First-principles data

crystal  system  theory  remark  result
wurtzite ZnO with Mg on 33.3% of the cation sites  (0001) film at +2% biaxial strain, one quasi-random Zn32Mg16O48 cell, single domain  DFT (PBEsol)  the same calculation in r2SCAN+rVV10 missed its lab check  out-of-plane d<sub>33</sub>,f of a substrate-clamped film 12.39 pm/V
polar orthorhombic (Pca21) ZrO<sub>2</sub> with Ge on 6.25% of the cation sites  biaxially strained (+1%) (111) film, one Zr<sub>30</sub>Ge<sub>2</sub>O<sub>64</sub> special quasi-random supercell, monodomain state, direction 1 the long axis and direction 3 the polar axis, with P measured from fluorite  r2SCAN meta-GGA  not checked against measurements  out-of-plane d<sub>33</sub>,f of a substrate-clamped film -1.98 pm/V
wurtzite-phase ZnO  film orientation (0001), biaxial strain -1%, domain state: single  r²SCAN+rVV10  not checked against measurements; may be wrong, to judge by measurements  out-of-plane d<sub>33</sub>,f of a substrate-clamped film 4.93 pm/V
Pca2₁ HfO<sub>2</sub> with 6.25% Y on cation sites, compensated by vacancies on 1.56% of O sites  biaxially strained (0%) (111) film, one Hf<sub>30</sub>Y<sub>2</sub>O<sub>63</sub> special quasi-random supercell, monodomain state, direction 1 the long axis and direction 3 the polar axis, with P measured from fluorite  r2SCAN meta-GGA  not checked against measurements  out-of-plane d<sub>33</sub>,f of a substrate-clamped film -1.91 pm/V
polar Pca2₁ phase of HfO<sub>2</sub> with 12.5 cat.% Al and 12.5 cat.% Nb  fully relaxed, one Hf<sub>24</sub>Al<sub>4</sub>Nb<sub>4</sub>O<sub>64</sub> special quasirandom structure (SQS), single-domain, x_1 along the long axis and x_3 along P, with P referenced to fluorite  r²SCAN+rVV10  not checked against measurements  effective piezoelectric coefficient d33,f of a clamped film along c -6.58 pm/V
wurtzite AlN with Mg on 16.7% of the cation sites and Ti on 16.7% of the cation sites  (0001) film at -1% biaxial strain, one quasi-random Al32Mg8Ti8N48 cell, single domain  DFT-LDA  the same calculation in r2SCAN+rVV10 missed its lab check  out-of-plane d<sub>33</sub>,f of a substrate-clamped film 6.51 pm/V
charge-compensated Al/Si co-doped polar orthorhombic HfO<sub>2</sub> (Pca2_1) with Al on 12.5% and Si on 6.25% of cation sites and vacancies on 3.12% of O sites  fully relaxed, one Hf<sub>26</sub>Al<sub>4</sub>Si<sub>2</sub>O<sub>62</sub> special quasirandom structure (SQS), single-domain, x_1 along the long axis and x_3 along P, with P referenced to fluorite  r²SCAN+rVV10  not checked against measurements  effective piezoelectric coefficient d33,f of a clamped film along c -5.37 pm/V
wurtzite AlN with Zr on 6.25% of the cation sites and compensating vacancies on 2.08% of the cation sites  (0001) film at +2% biaxial strain, one quasi-random Al44Zr3N48 cell, single domain  DFT (PBEsol)  the same calculation in r2SCAN+rVV10 missed its lab check  out-of-plane d<sub>33</sub>,f of a substrate-clamped film 11.10 pm/V